When an atomically thin sheet of H2CrO2 [Cmc2_1] (1 ML) is calculated with r²SCAN+rVV10 (remark: not the ground state), the VBM depth below vacuum is 2.88 eV.

We ran PBE+D3(BJ) on an atomically thin sheet of LiBiCl4 [C2/m] (2-layer slab) and found that its VBM depth below vacuum is 7.45 eV.

We ran DFT (PBE) on the (110) surface of Ca3CdO4 [P4/mmm] (9.5 Å film) and found that its VBM depth below vacuum is 3.78 eV.

When an atomically thin sheet of 1T-hafnium diselenide [P-3m1] (4-layer slab) is calculated with DFT-LDA, the VBM depth below vacuum is 5.63 eV.

We ran r²SCAN+rVV10 on an atomically thin sheet of Sn2Ge2H (Br substitution at the outermost H sites) and found that its VBM depth below vacuum is 5.85 eV.

When the orthorhombic magnesium silicon nitride(010) surface [Pna2_1] (film thickness 6.5 Å) is calculated with LAK, the VBM depth below vacuum is 5.65 eV.

When an atomically thin sheet of beta-vanadium pentoxide (2-layer slab) is calculated with HSEsol, the VBM depth below vacuum is 9.86 eV.

We ran rev-vdW-DF2 on an atomically thin sheet of PtS2 (platinum disulfide) [P-3m1] (1 ML) and found that its VBM depth below vacuum is 6.46 eV.

When the ordered In0.25Al0.75As(010) surface [Cm] (film thickness 4.1 Å) is calculated with DFT (r2SCAN), the VBM depth below vacuum is 5.87 eV.

We ran HSE06@PBE on an atomically thin sheet of Hf2ZrS3Se3 [Cm] (3-layer slab) and found that its VBM depth below vacuum is 6.16 eV.

When an atomically thin sheet of ordered In0.5Ga0.5S [P6_3mc] (1 ML) is calculated with DFT-LDA (remark: doubtful), the VBM depth below vacuum is 6.25 eV.

We ran PBE+D4 on the ordered Li2S0.5Se0.5(11-20) surface [R-3m] (film thickness 6.2 Å) and found that its VBM depth below vacuum is 5.30 eV.

When an atomically thin sheet of HfTiSi2Te8 is calculated with DFT (r2SCAN), the VBM depth below vacuum is 4.90 eV.

Experiment gives AlAs (F-43m) an ionisation energy of 6 eV. We ran DFT (r2SCAN) on the (001) surface of AlAs [Pa-3] (7.0 Å film) and found that its VBM depth below vacuum is 5.86 eV.

In the lab, SiO2 (amorphous) shows an ionisation energy of 9.4 eV. When the (110) surface of stishovite (SiO2) [P42/mnm] (8.9 Å film) is calculated with DFT (PBEsol), the VBM depth below vacuum is 7.75 eV.

In experiments on HgTe (F-43m), the ionisation energy is 5.5 eV (photoelectric threshold). We ran r²SCAN+rVV10 on the wurtzite mercury telluride(11-20) surface (film thickness 11.5 Å) and found that its VBM depth below vacuum is 5.15 eV.